Simulation summary

At the r²SCAN+rVV10 level, a free-standing (-111) slab of monoclinic (P21/c) HfO2 with 6 cation layers (with 2 H2O taken up on each face, doped with 2 Al for Hf and 1 O vacancy per 44 Å² cell, dopants in the second cation layer) (remark: this method missed its lab check) shows an E(Al in the given layer) − E(Al at the film center) of -0.397 eV per Al.